RhPd₄ in R3̄m, (101̄1) surface, 4.7 Å film by DFT (PBEsol) -> surface energy γ 2.09 J m-2
SrRh2Sn2 in P4/nmm, (100) surface, 9.0 Å film by DFT-LDA -> workfunction 4.06 eV
WRh₈ in I4/mmm, (100) surface, 8.1 Å film by r2SCAN+D3(BJ) -> surface energy γ 3.17 J m-2
Sc₆ReO₁₂ in R3̄, (112̄0) surface, 9.2 Å film by HISS -> net magnetic moment μ 0.05 μB per atom